Compound & Case & Functional & Remark & Net Mo growth per cycle (300 °C) [atoms/nm²] & Net Mo growth per cycle (400 °C) [atoms/nm²] \\
\hline
deposition of molybdenum on Mo(110) by thermal ALD cycles of MoCl4/AlH3(N(CH3)3) & doses: 10 Pa for 2 s then 100 Pa for 10 s, with 5 s purges & a mean-field microkinetic model on RPBE//rev-vdW-DF2 (worse than guessing on published processes) & this model missed its lab check; saturation is unsure, as dense layers rebuild the surface; the cycles deposit an excess of the co-reactant's metal, off the film's composition, with solid Mo2C favoured; the co-reactant alone keeps depositing its own metal & 23 & 20 \\